[HSE06 hybrid DFT] monoclinic Zn2Ba2PSbO in Cm, lattice fixed to that of Ba2Zn2PAsO: theoretical electronic band gap = 0.98 eV
[DFT (PBEsol)] orthorhombic Cd5Zn3Cs2P2As4 in Fmm2 (remark: doubtful: the gap is so narrow that the bands may be crossed or inverted): theoretical electronic band gap = 0.10 eV
[HSE06 hybrid DFT] rhombohedral Zn2CdMgS4 in R3m, (0001) in-plane biaxial strain of +0.75%: theoretical electronic band gap = 2.79 eV
[DFT-LDA] MoCr4Al in F-43m, -0.75% uniaxial strain along [110]: theoretical electronic band gap = 0.00 eV